- Al1 Ga1 Pt2 Sr2 (#72): PET-OMAD-S (machine-learned potential) G_Hill 18.98 GPa, E_VRH 51.03 GPa, polycrystalline Poisson's ratio ν (Hill average) 0.344, isotropic aggregate VP 3.145 km/s, vt (polycrystal) 1.532 km/s, θD from elastic constants 181.1 K
- Co1 Cr1 Mn1 Si1 (#216): MACE-MPA-0 (machine-learned potential) G_Hill 97.69 GPa, E_VRH 242.7 GPa, C11 254.7 GPa, C12 108.2 GPa, C44 118.4 GPa, polycrystalline Poisson's ratio ν (Hill average) 0.242